First-principles data

DFT (r2SCAN) run on Li₃TbBi₂ (P3̄m1) finished: real part of the dielectric constant at a wavelength of 633 nm = 10, imaginary part of the dielectric function at 633 nm = 17
DFT (r2SCAN) run on Cr₂Ir (Fd3̄m) finished: V/N = 12.2 Å³ per atom
DFT (r2SCAN) run on Mg₃Ga₈ (C2/m) finished: ε2^inter(0.5 eV) = 154, ε2^inter(0.75 eV) = 89, ε2^inter(1 eV) = 74, ε2^inter(1.25 eV) = 64, ε2^inter(1.5 eV) = 49, ε2^inter(2 eV) = 31
DFT (r2SCAN) run on TiPdPtCu (I4̄m2) finished: N(EF) with SOC = 0.44 per eV per atom
r2SCAN+U shifted to the HSE06 gap run on RbCeIn₂Cl₆ (R3) finished: photon energy at which the direct absorption coefficient reaches 1 μm⁻¹ = 5.24 eV, computed absorption onset relative to the band gap = 0.84 eV, photon energy at which the direct absorption coefficient reaches 10 μm⁻¹ = 6.53 eV, absorption coefficient at 589 nm from direct transitions = 0.00 per μm, ideal solar cell efficiency for a 0.5 μm thick absorber with direct absorption only = 0.0 %
DFT (r2SCAN) run on La₂NiRhGe₄ (Amm2) finished: reflectance at 450 nm = 41 %, reflectance at 550 nm = 45 %, reflectance at 633 nm = 48 %, reflectance at 650 nm = 49 %
DFT (r2SCAN) run on MgZr2Pd2Zn2 (C2/m) finished: Vzz at the Mg nucleus = 2.89 ×10²¹ V/m², quadrupole asymmetry parameter for magnesium = 0.28, Mg quadrupolar coupling magnitude = 13.9 MHz, highest-frequency Mg NQR line = 4.11 MHz, Vzz at the Zr nucleus = -2.41 ×10²¹ V/m², quadrupole asymmetry parameter for zirconium = 0.48
r2SCAN+rVV10 run on BaSbTe₂F (P4/nmm) finished: shortest Ba–F bond length = 2.65 angstrom, shortest Sb–Te bond length = 2.75 angstrom